Simulation summary

Formula & Theory & Specific interface energy γ_i [J/m²] \\
\hline
Sr/ZnO(000-1) interface & r2SCAN & -4.11 \\
Sr5Si3/Ge(100) interface & r2SCAN & -0.42 \\